Calculated properties

Task: estimate the HSE06 ΔSCF on r2SCAN+rVV10 geometries result for a Si atom (in SiH2; bonded to 2 H, and to 2 O of the surface) of the adsorbed product of the step SiH3* → SiH2* + H* (earlier: SiH3(NiPr2) dissociates at its bond to NiPr2) on clean (10-10) surface of wurtzite ZnO (surface concentration Γ = 0.75 nm⁻²) (remark: not checked against measurements; the product may have lower forms).
Answer: Si 2p3/2 core-level shift (CLS) referenced to Si coordinated by 3 H and N in gas-phase SiH3(NiPr2) 0.15 eV

Task: estimate the PBEsol ΔSCF on r2SCAN+rVV10 geometries result for a Si atom (in Cl3Si; bonded to 3 Cl, and to O of the surface) of reacted SiCl4 (split into Cl3Si (on Hf and O) and Cl (on Hf)) on fluorinated (001)-oriented m-HfO2 slab with 7.6 bridge-bonded F atoms per nm² (surface concentration Γ = 0.95 nm⁻²) (remark: not checked against measurements; one of several forms of this termination; the surface is metastable, as it has a lower form; other products may be lower).
Answer: E_B(Si 2p3/2) − E_B(Si 2p3/2 of Si bonded to 4 Cl in gas-phase SiCl4) -1.08 eV

Q: What does r2SCAN ΔSCF on r2SCAN+rVV10 geometries give for a Si atom (bonded to 3 O and C) of intact adsorbed (3-aminopropyl)triethoxysilane on dehydrated amorphous SiO2 surface exposing strained silicon atoms and bearing 1.4 free OH groups per square nanometer (surface concentration Γ = 0.69 nm⁻²) (remark: not checked against measurements; one small patch, and a learned potential made the glass; the surface is metastable, as it has a lower form)?
A: The core-level Si 2p3/2 binding-energy shift (relative to Si bonded to 3 O and C in gaseous APTES) is 0.94 eV, the initial-state part of the Si 2p3/2 shift (relative to Si bonded to 3 O and C in gaseous APTES) is 1.56 eV and the final-state (screening) part of the Si 2p3/2 shift (relative to Si bonded to 3 O and C in gaseous APTES) is -0.62 eV.

Task: estimate the RPBE ΔSCF on r2SCAN+rVV10 geometries result for a Si atom (bonded to 4 Ta of the surface) of reacted Si2Cl6 (split into ClSi (on Ta), 5 × Cl (on Ta) and Si (on Ta)) on Ta(110) (clean surface) (surface concentration Γ = 0.81 nm⁻²) (remark: not checked against measurements; other products may be lower).
Answer: vacuum-referenced Si 2p3/2 binding-energy shift (work function of the adsorbate-free surface added) vs. gas-phase Si2Cl6 (Si bonded to 3 Cl and Si) -6.38 eV

Task: estimate the HSE06 ΔSCF on r2SCAN+rVV10 geometries result for a Si atom (in C3H9Si; bonded to 3 C, and to O of the surface) of reacted SiMe3Cl (split into C3H9Si (on O) and Cl (on Zr)) on hydroxylated m-ZrO2(001) at a bridging OH coverage of 7.5 nm⁻² (surface concentration Γ = 0.93 nm⁻²) (remark: not checked against measurements; other products may be lower).
Answer: Si 2p3/2 photoelectron line shift in binding energy, with Si coordinated to 3 C and one Cl in TMCS vapor set to zero -1.14 eV